{"compound": "monoclinic Sn2Zn3SeTe4", "space_group": "Cm", "method": "PBEsol", "calculated bandgap energy [eV]": 0.19}